DFT results

With DFT-PBEsol, we obtain for HfTi4N (space group C2/c) ((010) plane strained biaxially by +3.6%, remaining dimensions unchanged) a density of states within about 0.4 eV of the Fermi level of 1.021 states/eV per atom, an energy relative to the unstrained cell of 35.53 meV/atom and a mean in-plane stress, positive in tension of 9.720 GPa.
With DFT-PBEsol, we obtain for ScRuC2 (space group P4/nmm) (on the lattice of ScFeC2) (remark: doubtful) a mean distance from the Ru site to its 4 nearest neighbours of 2.082 Å.
Calculations on SrIn2 (space group P6/mmm) with PET-OMAD-S (machine-learned potential) yield a bulk modulus of 28 GPa.
With DFT (LDA), we obtain for ZrCrSb (space group Pnma) a largest spin moment on one atom of 2.171 μB.
Calculations on Hf3Ti2S5Se5 (space group Cm) (biaxial ε∥ = -3%, (010) plane) with rVV10 yield a volume of 22.1 Å³ per atom.
Calculations on CsNaBi2Ti4O12 (space group Amm2) with DD-RSH-CAM yield a theoretical band gap of 5.31 eV.
Calculations on HgBe2Te3 (space group Imm2) with SG4 yield a volume of 25.3 Å³ per atom.
Calculations on Y3AlO6 (space group R3) with DFT-PBEsol yield a static dielectric constant of 16.3.